DFT (LDA) gives a (010)-oriented surface of GeMoSi$_3$W (space group No. 38) (6.8 Å slab) a work function of 4.6 eV.
DFT (r2SCAN) predicts that a slab cut parallel to the (001) plane of Ag (thickness ≈ 10 Å) has a work function of 4.2 eV.
DFT-PBEsol gives Be$_5$Hf (space group No. 191) a mean density of states in a window of roughly ±0.4 eV centred on E$_F$ of 0.232 states/eV per atom.
revTPSS gives ordered Ge$_{0.5}$Si$_{0.5}$O$_2$ (space group No. 20) a theoretical direct gap E$_g$,dir of 4.628 eV.